Computed values

Li2MgSnS4 (space group I-4) by r2SCAN shifted to the HSE06 gap => refractive index perpendicular to the c axis at 589 nm 2.16, RI at 589 nm (along c) 2.18
FeAl2O4 (space group Imma, No. 74) by r2SCAN+U => VB1–VB2 splitting in the spin channel of the VBM 0.00 eV
Ru5GeSi4 (space group P4/mmm) by r²SCAN => mean atomic volume 12.6 Å³ per atom
CsNaAsCl6 (space group P312, No. 149) by r2SCAN+rVV10 => ΔE_hull 105 meV per atom, cohesive energy per atom 2.80 eV/atom, density 2.49 g/cm³
RbErTe4 (space group P4/nbm, No. 125) by HSE (remark: 4f levels left out) => theoretical band gap 0.63 eV
Rb3La2YS6 (space group C2/m, No. 12) by r2SCAN+rVV10 => conduction-band density-of-states effective mass 1.4 mₑ, effective DOS Nc (T = 300 K) 4.3e+19 cm^-3, energy offset of the second conduction band from the first 0.30 eV, effective mass of holes 1.3 mₑ, hole DOS mass mdh 2.4 mₑ, hole effective density of states (Nv) at 300 K 9.3e+19 cm^-3
LaAgSn2Te4 (space group P2/m, No. 10) by r2SCAN+rVV10 => bulk elastic modulus 48 GPa
Sc3Ni2RhSn3 (space group P-62m, No. 189) by r²SCAN => absolute value of the nuclear quadrupole coupling constant of nickel 19.3 MHz, highest nuclear quadrupole resonance frequency of nickel 9.66 MHz, Vzz at the Rh nucleus 10.4 ×10²¹ V/m², Rh quadrupolar asymmetry parameter ηQ 0.00, Vzz at the Sn nucleus 9.92 ×10²¹ V/m², Sn quadrupolar asymmetry parameter ηQ 0.40